Computed values

crystal & symmetry & theory & remark & result \\
\hline
orthorhombic NdIrPt$_2$Be$_2$ & Pmma & r2SCAN+rVV10 & 4f moments left out & magnetic moment 0.0 μB/atom \\
cubic Cd$_4$B$_6$O$_{13}$ & I-43m & r2SCAN & - & formation enthalpy -2.2 eV/atom \\
tetragonal RbTlI$_2$ & P4/mmm & G0W0 with spin-orbit coupling & - & calculated E$_{gap}$ 3.6 eV \\
Na3AuS2 & R-3c & r2SCAN+rVV10 & - & volumetric mass density 4.03 g/cm³; E$_{hull}$ (compound itself excluded from the hull) -19 meV atom⁻¹; cohesive energy per atom 3.26 eV/atom \\
triclinic TlTaBr$_5$Cl$_3$ & P1 & r2SCAN+rVV10 & - & magnetic moment 0.0 μB/atom \\
zinc-blende aluminum arsenide & - & time-dependent LDA & - & main peak position of the TDDFT energy-loss function 15.7 eV \\
rhombohedral K$_3$Au$_3$Sb$_2$ & R-3m & r2SCAN+rVV10 & - & minimum optical phonon frequency at q = 0 36 cm⁻¹; maximum phonon frequency ω$_{max}$ at Γ (with NAC) 198 cm⁻¹ \\
tetragonal PrRhTl$_4$Pb & P4/mmm & PBEsol, quasi-harmonic to first order & - & direction-averaged linear CTE at 300 K from PBEsol 17.0 10⁻⁶/K; PBEsol mean coefficient of linear thermal expansion (CLTE) between 300 and 1000 K 17.3 10⁻⁶/K; GGA-PBEsol mean Grüneisen coefficient at 300 K 2.05; isochoric thermal pressure coefficient at 300 K calculated with the PBEsol functional 3.36 MPa/K \\